Computed values

LAK on r2SCAN geometries run on amorphous Ga-Zn mixed oxide with a molar Ga-to-Zn ratio of 1:1, H atom (of a hydroxyl; nearest O at 0.973 and 2.10 Å; its O has Ga at 1.86 Å (which has 4 O), Zn at 1.95 Å (4 O)) at interstitial H (charge +1; as a hydroxyl; nearest metals Ga at 2.4 Å, Zn at 2.6 Å, Zn at 2.9 Å, Ga at 3.2 Å and Zn at 3.2 Å) (remark: such values missed their lab check, which had only other elements; a learned potential made the glass; includes a lasting rearrangement of the glass) finished: quadrupole coupling C_Q of ²H = 0.271 MHz, field-gradient asymmetry η = 0.09